Computed values

With PBEsol on HSE06 geometries, we obtain for a zinc-on-gallium substitution next to a beryllium-on-gallium substitution in hexagonal GaN (charge -1, spin 1/2, about C1 symmetry, nucleus: Ga with 4 N at 1.94 to 1.95 Å, 1.95 Å from the atom with the most spin) (remark: the isotropic part lacks core polarization) an isotropic hyperfine parameter a(⁶⁹Ga) of -70.6 MHz and a Ga-69 dipolar hyperfine constant A_dip (A∥ = A_iso + 2A_dip) of -1.66 MHz.